Task: estimate the r2SCAN meta-GGA result for ZnPbSnSe3 in P3m1, No. 156 (remark: doubtful: it relaxed to a cell whose proportions differ from the given one's by over 8%).
Answer: atomic volume 27.2 Å³/atom

Task: estimate the PET-OMat-S (machine-learned potential) result for Ga4AlP2As3 in R3m, No. 160.
Answer: formation energy -0.40 eV atom⁻¹

Task: estimate the PET-OMat-S (machine-learned potential) result for GaAl2AsSb2 in P3m1, No. 156.
Answer: atomic volume 28.0 Å³/atom

Q: What does DFT (PBEsol) give for A15 Ti3Pt (-1% equibiaxial strain in (111)) (remark: without LO-TO splitting)?
A: The highest-frequency Γ mode without LO–TO splitting is 316 cm-1.

Task: estimate the PET-OMat-S (machine-learned potential) result for MgCd3Zn2Se6 in P3m1, No. 156.
Answer: elastic constant C44 15.64 GPa, νH 0.333, aggregate compressional wave velocity VP 3.806 km s⁻¹, polycrystalline transverse sound velocity 1.904 km s⁻¹ and elastic Debye temperature θD 211.2 K

Q: What does r2SCAN meta-GGA give for YGaCu2Te4 in P2/m, No. 10?
A: The lowest optical-branch frequency at the BZ center (negative for an imaginary mode) is -50.23 cm-1.

Q: What does r2SCAN meta-GGA give for ZrTiV2N4 in Pmmm, No. 47?
A: The theoretical bandgap energy is 0.00 eV.

Q: What does WC give for GaRhF6 in R-3, No. 148 (remark: doubtful)?
A: The hole conductivity effective mass (directional harmonic mean) is 6.350 m_0.

Q: What does r2SCAN-L give for Zr6Ge2Al in P-62m, No. 189?
A: The formation energy is -0.57 eV atom⁻¹.

Task: estimate the r2SCAN meta-GGA result for NaAgGa2O4 in R-3m, No. 166 (1:1 superlattice).
Answer: formation energy -1.60 eV atom⁻¹

Q: What does DFT (PBEsol) give for Sr3N2 (strontium nitride) in R-3c, No. 167 (remark: without LO-TO splitting)?
A: The highest-frequency Γ mode without LO–TO splitting is 384 cm-1.

Q: What does PET-OMat-S (machine-learned potential) give for Pt2Ge3S2Se3 in R3m, No. 160 (pressure: 0.5 GPa)?
A: The atomic volume is 19.6 Å³/atom.

Q: What does DFT-LDA give for ordered ScSb0.25As0.75 in Pm-3m, No. 221?
A: The atomic volume is 20.4 Å³/atom.

Task: estimate the DFT (PBEsol) result for Ta3W2Ti in Cmm2, No. 35.
Answer: lowest optical-branch frequency at the BZ center (negative for an imaginary mode) 34.87 cm-1

Q: What does DFT (PBEsol) give for CsRbAuAs in Ama2, No. 40 (remark: doubtful)?
A: The average high-frequency dielectric constant is 7.311 and the polarization-averaged long-wavelength refractive index is 2.704.

Q: What does r2SCAN+rVV10 give for Pb3Ge2Si in P3m1, No. 156?
A: The mean density of states in a window of roughly ±0.2 eV centred on EF is 0.107 states/eV per atom.

Q: What does r2SCAN+D3(BJ) give for WReS3Se in P3m1, No. 156?
A: The lowest optical-branch frequency at the BZ center (negative for an imaginary mode) is 24.16 cm-1.

In the lab, In0.5Al0.5N (alloy, wurtzite, P63mc) shows an optical gap of 2.56 eV (film, sputtered on sapphire, degenerate n-type 10^20-10^21 cm-3, Burstein-Moss shifted).
Q: What does HSE06@PBE give for ordered In0.5Al0.5N in P3m1, No. 156 (+1.5% uniaxial deformation along [0001])?
A: The theoretical direct band gap is 1.914 eV.

Task: estimate the r2SCAN+rVV10 result for Sr2CaCu in P4mm, No. 99 (remark: doubtful).
Answer: mean density of states in a window of roughly ±0.2 eV centred on EF 0.912 states/eV per atom and avg. Fermi velocity vF 3.335 10⁵ m/s

Task: estimate the r2SCAN+D3(BJ) result for ZrTaSeTe3 in P3m1, No. 156 (+0.5% equibiaxial strain in (0001)) (remark: without LO-TO splitting).
Answer: highest-frequency Γ mode without LO–TO splitting 253 cm-1

Q: What does DD-RSH-CAM+SOC give for orthorhombic bismuth metasilicate in Cmc21, No. 36 (sheared by +2.4% between the [001] and [010] axes)?
A: The theoretical direct band gap is 4.671 eV.

Q: What does r2SCAN meta-GGA give for Be3Zn3TeSe5 in Cm, No. 8?
A: The density is 4.939 g/cm^3, the mean NN distance is 2.319 Å, the cell parameter a is 6.733 Å, the lattice parameter b is 11.66 Å, the cell parameter along the c axis is 6.765 Å and the angle β between the conventional lattice vectors a and c is 109.3 °.

Task: estimate the PET-OMAD-S (machine-learned potential) result for Li2CaPbBr6 in R3, No. 146.
Answer: Hill shear modulus 9.17 GPa, E_VRH 24.13 GPa, elastic constant C11 35.32 GPa, elastic constant C12 18.51 GPa, elastic constant C13 15.23 GPa and elastic constant C33 29.21 GPa

Task: estimate the DFT-LDA result for Ti2MoPd in P4/mmm, No. 123.
Answer: atomic volume 14.8 Å³/atom